Calculated properties

Calculations on the short-circuited Rh/o-Hf0.5Zr0.5O2/Rh heterostructure (polar Pca2_1 phase, all layers (111)-oriented) (6 cation planes thick, ordered alloy, fcc Rh strained to fit the film, abrupt single-domain model, polarization counted from cubic fluorite, with 1/2 O added and 1/2 H added for each outermost cation at its top interface) with PBEsol with a finer k-mesh on r²SCAN+rVV10 geometries (remark: not checked against measurements) yield an excess energy of the P↑ state over the P↓ state of -0.26 J/m2.
With PBEsol on r²SCAN+rVV10 geometries, we obtain for a shorted capacitor of wurtzite Al0.67Sc0.33N (0001) between Ti-ended TiN(111) electrodes (8 cation planes thick, ordered alloy with zigzag chains of the rarer cation, rock-salt TiN strained to fit the film, abrupt single-domain model, with Sc in place of all the outermost cations at its top interface) (remark: not checked against measurements; the electrode is strained by up to 5.6%) an excess energy of the P↑ state over the P↓ state of 0.49 J/m2.
Calculations on a metal–ferroelectric–metal stack (P4mm PbZr0.5Ti0.5O3 (001) film, IrAl (001) electrodes with Ir termination, short-circuited) (16 cation planes thick, ending in (Zr,Ti)O2 below and PbO above, ordered alloy, CsCl-type IrAl strained to fit the film, abrupt single-domain model) with r²SCAN+rVV10 (remark: not checked against measurements; the electrode is strained by up to 5.7%; an energy is sensitive to the k-mesh) yield an excess energy of the P↑ state over the P↓ state of -0.68 J/m2.